{"formula": "GaAl2As2Bi", "sg": "Cm", "xc": "SCAN", "atomic volume [Å³/atom]": 25}
{"formula": "Zr2Cd", "sg": "P63/mmc", "xc": "HSE06", "atomic volume [Å³/atom]": 22}
{"formula": "Pt2Pb3Se2Te3", "sg": "R3m", "xc": "r2SCAN+rVV10", "formation energy [eV/atom]": -0.3}
{"formula": "ordered Si2.5Ge1.5C", "sg": "R3m", "xc": "r2SCAN+SOC", "atomic volume [Å³/atom]": 17}